Calculated properties

| crystal | symmetry | system | method | remark | result |
|---|---|---|---|---|---|
| aluminium nitride | - | Cr incorporated on the Al sublattice (CrAl), in the growth that favours it most, with chemical potentials relative to the elements of -0.72 eV for Cr and -2.23 eV for Al | r2SCAN with HSE06 band edges | not checked against measurements | defect formation energy at the valence band maximum (q = +2) -1.72 eV; defect formation energy at the valence band maximum (q = +1) -1.10 eV; defect formation energy at the valence band maximum (q = 0) 1.78 eV; defect formation energy at the valence band maximum (q = -1) 5.69 eV; defect formation energy at the valence band maximum (q = -2) 10.80 eV; midgap formation energy 1.70 eV |
| α-beryllium monoxide | - | N incorporated on the O sublattice (NO), with the pure elements as reservoirs | hybrid DFT (HSE06) | not checked against measurements | defect formation energy at the valence band maximum (q = 0) 6.37 eV; defect formation energy at the valence band maximum (q = -1) 9.05 eV |
| zincblende carborundum | - | Ti incorporated on the C sublattice (TiC), in the growth that favours it most, with chemical potentials relative to the elements of -1.56 eV for Ti and -0.54 eV for C | r2SCAN with HSE06 band edges | not checked against measurements | defect formation energy at the valence band maximum (q = +2) 4.64 eV; defect formation energy at the valence band maximum (q = -1) 11.29 eV; midgap formation energy 6.87 eV |
| B-tantalum(V) oxide | #15 | Se incorporated on the O sublattice (SeO), on the 8f site with 2 Ta neighbours at a mean 1.92 Å, in the growth that favours it most, with chemical potentials relative to the elements of -0.18 eV for Se and -3.35 eV for O | r2SCAN with HSE06 band edges | an unsure finite-size correction; not checked against measurements | defect formation energy at the valence band maximum (q = +6) -11.44 eV; defect formation energy at the valence band maximum (q = +5) -9.36 eV |
| fluorite calcium difluoride | - | Cl interstitial (Cl_{i}), in the growth that favours it most, with chemical potentials relative to the elements of -1.2 eV for Cl | r2SCAN with HSE06 band edges | a lower state may be missing; not checked against measurements | defect formation energy at the valence band maximum (q = +1) 1.91 eV; defect formation energy at the valence band maximum (q = 0) 5.08 eV; defect formation energy at the valence band maximum (q = -1) 7.58 eV; midgap formation energy 2.86 eV |
| gallium monophosphide | - | Na incorporated on the Ga sublattice (NaGa), in the growth that favours it most, with chemical potentials relative to the elements of -0.58 eV for Na and -0.61 eV for Ga | r2SCAN with HSE06 band edges | not checked against measurements | defect formation energy at the valence band maximum (q = 0) 3.42 eV; defect formation energy at the valence band maximum (q = -2) 4.69 eV; midgap formation energy 2.43 eV |
| elemental silicon | - | Cu substitutional (CuSi), in the growth that favours it most, with chemical potentials relative to the elements of -0.1 eV for Cu and 0 eV for Si | r2SCAN with HSE06 band edges | not checked against measurements | defect formation energy at the valence band maximum (q = 0) 2.75 eV; defect formation energy at the valence band maximum (q = -1) 3.10 eV; defect formation energy at the valence band maximum (q = -2) 4.17 eV; midgap formation energy 2.53 eV |
| monoclinic ZrO2 | P21/c | interstitial Ru, in the growth that favours it most, with chemical potentials relative to the elements of 0 eV for Ru | r2SCAN with HSE06 band edges | a lower state may be missing; not checked against measurements | defect formation energy at the valence band maximum (q = +2) -1.68 eV; defect formation energy at the valence band maximum (q = +1) 1.03 eV; defect formation energy at the valence band maximum (q = 0) 4.64 eV; defect formation energy at the valence band maximum (q = -1) 9.26 eV; defect formation energy at the valence band maximum (q = -2) 13.57 eV; midgap formation energy 3.52 eV |
| diamond-cubic Ge | Fd-3m | interstitial Ni, in the growth that favours it most, with chemical potentials relative to the elements of -0.52 eV for Ni | r2SCAN with HSE06 band edges | an unsure finite-size correction; a lower state may be missing; the defect may not keep this charge in a larger cell; not checked against measurements | defect formation energy at the valence band maximum (q = +3) 2.98 eV; defect formation energy at the valence band maximum (q = +2) 2.23 eV; defect formation energy at the valence band maximum (q = +1) 2.09 eV |
| cubic SrTiO3 | Pm-3m | interstitial W, in the growth that favours it most, with chemical potentials relative to the elements of 0 eV for W | r2SCAN with HSE06 band edges | a lower state may be missing; an unsure finite-size correction; not checked against measurements | defect formation energy at the valence band maximum (q = +6) -9.06 eV; midgap formation energy 0.94 eV |
| tetragonal rutile tin(IV) oxide | - | Cu interstitial (Cu_{i}), in the growth that favours it most, with chemical potentials relative to the elements of 0 eV for Cu | r2SCAN with HSE06 band edges + a hydrogenic model with r2SCAN's band mass | a lower state may be missing; not checked against measurements | defect formation energy at the valence band maximum (q = 0) 2.62 eV |
| c-indium sesquioxide | - | C incorporated on the O sublattice (CO), in the growth that favours it most, with chemical potentials relative to the elements of 0 eV for C and -3.07 eV for O | r2SCAN with HSE06 band edges | an unsure finite-size correction; not checked against measurements | defect formation energy at the valence band maximum (q = +4) -4.75 eV |
| disilicon dinitride oxide | #36 | P interstitial (P_{i}), in the growth that favours it most, with chemical potentials relative to the elements of 0 eV for P | r2SCAN with HSE06 band edges | a lower state may be missing; not checked against measurements | defect formation energy at the valence band maximum (q = +1) 2.38 eV; defect formation energy at the valence band maximum (q = 0) 4.89 eV; defect formation energy at the valence band maximum (q = -1) 8.37 eV; defect formation energy at the valence band maximum (q = -2) 14.16 eV; midgap formation energy 4.89 eV |
| tetragonal germanium oxide | - | P incorporated on the O sublattice (PO), with chemical potentials relative to the elements of 0 eV for P and 0 eV for O | r2SCAN with HSE06 band edges | an unsure finite-size correction; not checked against measurements | defect formation energy at the valence band maximum (q = +5) -3.70 eV; defect formation energy at the valence band maximum (q = +4) -1.26 eV; defect formation energy at the valence band maximum (q = +3) 0.07 eV |
| ordered InAs0.25P0.75 | #215 | N interstitial (N_{i}), an ordered alloy, in the growth that favours it most, with chemical potentials relative to the elements of -1.03 eV for N | r2SCAN+rVV10 with HSE06 band edges | a lower state may be missing; not checked against measurements | defect formation energy at the valence band maximum (q = +3) 3.63 eV; defect formation energy at the valence band maximum (q = +2) 3.02 eV; defect formation energy at the valence band maximum (q = +1) 2.87 eV; defect formation energy at the valence band maximum (q = 0) 3.23 eV; defect formation energy at the valence band maximum (q = -1) 4.53 eV; midgap formation energy 3.23 eV |
| zincblende boron monophosphide | - | O incorporated on the P sublattice (OP), in the growth that favours it most, with chemical potentials relative to the elements of -4.06 eV for O and -0.7 eV for P | r2SCAN with HSE06 band edges | a lower state may be missing; not checked against measurements | defect formation energy at the valence band maximum (q = -1) 6.41 eV |
| InAl7N8 | Cm | Be on In's site, an ordered alloy, with chemical potentials relative to the elements of -1.89 eV for Be and 0 eV for In | r2SCAN with HSE06 band edges + a polaron self-interaction correction | not checked against measurements | defect formation energy at the valence band maximum (q = 0) 1.27 eV |
| 2H-MoS2 | P63/mmc | C on S's site, in the growth that favours it most, with chemical potentials relative to the elements of 0 eV for C and -1.3 eV for S | r2SCAN+rVV10 with HSE06 band edges | the defect may not keep this charge in a larger cell; not checked against measurements | defect formation energy at the valence band maximum (q = -2) 5.18 eV |
| alpha-germanium(II) selenide | - | Cu interstitial (Cu_{i}), in the growth that favours it most, with chemical potentials relative to the elements of -0.21 eV for Cu | r2SCAN+rVV10 with HSE06 band edges | a lower state may be missing; not checked against measurements | defect formation energy at the valence band maximum (q = +1) 0.37 eV; defect formation energy at the valence band maximum (q = 0) 1.60 eV; defect formation energy at the valence band maximum (q = -1) 2.37 eV; midgap formation energy 1.05 eV |
| indium monophosphide | - | Ti incorporated on the In sublattice (TiIn), in the growth that favours it most, with chemical potentials relative to the elements of -2.6 eV for Ti and -0.62 eV for In | r2SCAN+rVV10 with HSE06 band edges | not checked against measurements | defect formation energy at the valence band maximum (q = +1) 1.00 eV; defect formation energy at the valence band maximum (q = 0) 1.88 eV; defect formation energy at the valence band maximum (q = -1) 3.38 eV; midgap formation energy 1.71 eV |
| α-tellurium(IV) oxide | #92 | H incorporated on the O sublattice (HO), in the growth that favours it most, with chemical potentials relative to the elements of -0.77 eV for H and -1.58 eV for O | r2SCAN with HSE06 band edges | not checked against measurements | defect formation energy at the valence band maximum (q = +1) -0.39 eV; defect formation energy at the valence band maximum (q = 0) 2.74 eV; defect formation energy at the valence band maximum (q = -1) 5.44 eV; midgap formation energy 1.69 eV |
| zincblende aluminum monophosphide | - | Na interstitial (Na_{i}), in the growth that favours it most, with chemical potentials relative to the elements of -0.32 eV for Na | r2SCAN with HSE06 band edges | a lower state may be missing; not checked against measurements | defect formation energy at the valence band maximum (q = +1) 0.16 eV; midgap formation energy 1.30 eV |
| GeSi3 | P-4m2 | interstitial Fe, an ordered alloy, in the growth that favours it most, with chemical potentials relative to the elements of -0.84 eV for Fe | r2SCAN with HSE06 band edges | a lower state may be missing; not checked against measurements | defect formation energy at the valence band maximum (q = +1) 2.19 eV; defect formation energy at the valence band maximum (q = 0) 2.52 eV; midgap formation energy 2.52 eV |
| monoclinic hafnium dioxide | - | vanadium incorporated on the Hf sublattice, in the growth that favours it most, with chemical potentials relative to the elements of -3.99 eV for V and -7.5 eV for Hf | r2SCAN with HSE06 band edges | not checked against measurements | defect formation energy at the valence band maximum (q = +1) -0.97 eV; defect formation energy at the valence band maximum (q = 0) 0.98 eV; defect formation energy at the valence band maximum (q = -1) 3.64 eV; defect formation energy at the valence band maximum (q = -2) 8.16 eV; midgap formation energy 0.80 eV |
| Al7BN8 | #8 | Ge incorporated on the Al sublattice (GeAl), an ordered alloy, on the 4b site with 4 N neighbours at a mean 1.88 Å, in the growth that favours it most, with chemical potentials relative to the elements of 0 eV for Ge and -2.23 eV for Al | r2SCAN with HSE06 band edges | a lower state may be missing; the host itself is unstable; the chemical potentials are unsure; not checked against measurements | defect formation energy at the valence band maximum (q = +1) -1.99 eV; defect formation energy at the valence band maximum (q = -1) 6.17 eV; midgap formation energy 0.55 eV |
| zinc monoxide | - | C incorporated on the O sublattice (CO), in the growth that favours it most, with chemical potentials relative to the elements of 0 eV for C and -3.28 eV for O | r2SCAN with HSE06 band edges | the defect may not keep this charge in a larger cell; not checked against measurements | defect formation energy at the valence band maximum (q = -2) 9.62 eV |
| cubic La2O3 | Ia-3 | interstitial H, in the growth that favours it most, with chemical potentials relative to the elements of -0.71 eV for H | r2SCAN with HSE06 band edges | a lower state may be missing; not checked against measurements | defect formation energy at the valence band maximum (q = +1) -1.94 eV; defect formation energy at the valence band maximum (q = -1) 3.99 eV; midgap formation energy 0.52 eV |
| gallium monoarsenide | - | Cl interstitial (Cl_{i}), in the growth that favours it most, with chemical potentials relative to the elements of -1.45 eV for Cl | r2SCAN with HSE06 band edges | a lower state may be missing; not checked against measurements | defect formation energy at the valence band maximum (q = +1) 2.63 eV; defect formation energy at the valence band maximum (q = -1) 4.56 eV; midgap formation energy 3.31 eV |
| IGZO | #160 | As interstitial (As_{i}), in the growth that favours it most, with chemical potentials relative to the elements of 0 eV for As | r2SCAN with HSE06 band edges | a lower state may be missing; the guest may have taken a host atom's site; an unsure finite-size correction; not checked against measurements | defect formation energy at the valence band maximum (q = +5) -5.70 eV |
| beta-trisilicon tetranitride | - | K incorporated on the Si sublattice (KSi), in the growth that favours it most, with chemical potentials relative to the elements of -0.47 eV for K and -1.6 eV for Si | r2SCAN with HSE06 band edges | not converged with the cell's size; an unsure finite-size correction; not checked against measurements | defect formation energy at the valence band maximum (q = -3) 15.05 eV |
| B-Nb2O5 | C2/c | interstitial Ru, with the pure elements as reservoirs | hybrid DFT (HSE06) | a lower state may be missing; a hybrid suits this metal reservoir poorly; not checked against measurements | defect formation energy at the valence band maximum (q = +1) -1.42 eV |
| ferroelectric LiNbO3 | R3c | interstitial Mo, in the growth that favours it most, with chemical potentials relative to the elements of 0 eV for Mo | r2SCAN with HSE06 band edges | a lower state may be missing; the guest may have taken a host atom's site; not checked against measurements | defect formation energy at the valence band maximum (q = +3) -9.25 eV |